formula	space group	case	functional	remark	result
As5BrSr8	I-4, tetragonal	(1 1 0) surface, another cut	r2SCAN+rVV10	may be polar	specific surface energy 0.77 J m⁻²
perovskite MnVO3	Pnma	-	r2SCAN+U	-	net magnetic moment μ 0.00 μ_B/atom
EuO8P2Sr2	R-3m, rhombohedral	-	HSE06, on the structure from r2SCAN+rVV10	-	clamped-ion dielectric permittivity ε(∞) 3.03
O11Sc2Si4	P21/c, monoclinic	-	r2SCAN meta-GGA	-	density 3.23 g/cm3; atomization energy per atom 6.66 eV per atom
Mg4Cu20CdZn15	R-3m	-	r2SCAN meta-GGA	-	bulk modulus B0 118 GPa
ordered In0.2Al0.8N	Pna21, orthorhombic	-	HSE06 hybrid DFT	-	net magnetic moment μ 0.00 μ_B/atom
Heusler Fe2SbTi	-	double counting: fixed, bands: r2scan, kelvin: 600	r2SCAN+DMFT at 600 K with a fixed double counting	-	relative change in resistivity for a tenfold reduction in the assumed scattering rate 4 %; paramagnetic DMFT electronic thermal conductivity at 600 K 2.7 W m-1 K-1
OTiV3	P4/nmm, tetragonal	compare: mixture	PBEsol against the same mixture relaxed again	-	PBEsol decomposition energy ΔE_decomp (compound minus competing-phase mixture) 4 meV atom⁻¹
Ca2Hf5O12	P-1, triclinic	-	G₀W₀@r2SCAN, before the exciton	-	calculated QP gap Eg (G₀W₀, no e–h interaction) 6.60 eV
Mg2IrAg	Fm-3m	-	r2SCAN meta-GGA	-	net magnetic moment μ 0.00 μ_B/atom
CmTiMoO6	Pna21, orthorhombic	-	r2SCAN+U, with HSE06's ε∞	-	εs 49.0
Mg2CdV2O8	P21/c	-	r2SCANh	-	net magnetic moment μ 0.00 μ_B/atom
RbTaO3	R-3	temperature: 300	HSE06 hybrid DFT	-	phonon thermal conductivity in the direction of highest conductivity at 300 K from HSE06 Boltzmann transport calculations 3.84 W m-1 K-1; isotropic average of κl at 300 K in the absence of isotopic disorder (HSE06 Boltzmann transport calculation) 2.99 W m-1 K-1; fraction of the scattering of heat-carrying phonons arising from four-phonon (4ph) processes in an HSE06 Boltzmann transport calculation at 300 K 9.0 %; MFP below which phonons contribute 50% of κ_lat at 300 K (HSE06, BTE) 19.0 nm; aa component of the lattice thermal conductivity tensor at 300 K (phonon Boltzmann equation, DFT-HSE06) 3.84 W m-1 K-1; lattice contribution to the thermal conductivity along b at 300 K (Boltzmann transport, HSE06 hybrid functional) 3.84 W m-1 K-1
stannite Cu2GeHgS4	-	-	strained cells' levels (r2SCAN, without spin-orbit coupling)	-	electron deformation potential 5.6 eV
K4Pt	R-3m, rhombohedral	-	r2SCAN+rVV10	-	modulus of rigidity 3 GPa; Young's modulus 8 GPa
Ba2MoO5	P212121, orthorhombic	-	r2SCAN meta-GGA	-	enthalpy of formation -2.82 eV per atom